Calculated properties

formula, case, functional, remark, "vertical transition level relative to the Si valence band maximum, q = +2 → +1 [eV]", "reorganization energy in the final charge state, q = +2 → +1 [eV]", "vertical transition level relative to the Si valence band maximum, q = +1 → +2 [eV]", "reorganization energy in the final charge state, q = +1 → +2 [eV]", mass-weighted structural difference between the equilibrium geometries in charge states +2 and +1 [amu^½ Å]
near-interface Si vacancy in Si3N4/Si(001), "Si side of interface 1, 3.8 Å in, site bound to 4 Si", HSE06, one site in one model; a metastable level; includes a wider rearrangement of the stack; this method missed its lab check; includes rebonding, 0.75, 0.58, -0.05, 0.22, 7.6